{"formula": "ordered Mg0.5Zn0.5Se", "sg": "P-4m2", "xc": "r2SCAN+rVV10", "mean Bader charge (Mg) [e]": 1.64, "mean Bader charge (Zn) [e]": 0.84, "mean Bader charge (Se) [e]": -1.24}
{"formula": "Sr5Cr3F19", "sg": "P1", "xc": "r2SCAN+U", "volume [Å³/atom]": 14.2}
{"formula": "K2IF", "sg": "P4/nmm", "xc": "r2SCAN+rVV10", "distance to the next valence band [eV]": 0.00}
{"formula": "SrCaMg2Ni", "sg": "P4/mmm", "xc": "DFT-r2SCAN", "site moments (Sr) [μB]": 0.12, "site moments (Ni) [μB]": 0.23}
{"formula": "tricopper silicide (Cu3Si)", "sg": "Fm-3m", "xc": "DFT-r2SCAN", "permittivity at 633 nm (ε1)": 7.3, "permittivity at 633 nm (ε2)": 11}
{"formula": "Ag3CoBr2Cl6", "sg": "P-1", "xc": "r2SCAN+U", "site moments (Co) [μB]": 2.66, "site moments (Br) [μB]": 0.04}
{"formula": "Ba4RhAgZn2", "sg": "P-6m2", "xc": "r2SCAN+rVV10", "field gradient Vzz (Rh) [×10²¹ V/m²]": 6.30, "field gradient's asymmetry (Rh)": 0.00, "field gradient Vzz (Ag) [×10²¹ V/m²]": 9.33, "field gradient's asymmetry (Ag)": 0.00}
{"formula": "Fe(SCN)2", "sg": "C2/m", "xc": "r2SCAN+rVV10", "mean Bader charge (Fe) [e]": 1.32, "mean Bader charge (C) [e]": 0.60, "mean Bader charge (N) [e]": -1.42, "mean Bader charge (S) [e]": 0.15}
{"formula": "Ba2ZnSn7", "sg": "P-4m2", "xc": "DFT-r2SCAN", "mean Bader charge (Ba) [e]": 1.32, "mean Bader charge (Zn) [e]": -0.16, "mean Bader charge (Sn) [e]": -0.35}
{"formula": "indium titanate (In2TiO5)", "sg": "Pnma", "xc": "DFT-r2SCAN", "electrons per atom (filled shells, In 5s)": 0.6, "band centre from the valence band top (filled shells, In 5s) [eV]": -4.46, "electrons per atom (filled shells, In 5p)": 0.7, "band centre from the valence band top (filled shells, In 5p) [eV]": -2.80, "electrons per atom (filled shells, Ti 3d)": 1.9, "band centre from the valence band top (filled shells, Ti 3d) [eV]": -2.85}
{"formula": "Sr2Mg3Zn4Al", "sg": "P-4m2", "xc": "DFT-r2SCAN", "plasma frequency [eV]": 4.83, "rms Fermi velocity [×10⁵ m/s]": 6.20, "resistivity times mean free path [×10⁻¹⁶ Ω m²]": 14.2, "lowest plasma frequency [eV]": 3.38, "highest plasma frequency [eV]": 5.41, "resistivity times mean free path along best axis [×10⁻¹⁶ Ω m²]": 11.4}
{"formula": "Hf2TiFe2Pd2As4", "sg": "Pm", "xc": "DFT-r2SCAN", "net moment [μB/atom]": 0.37}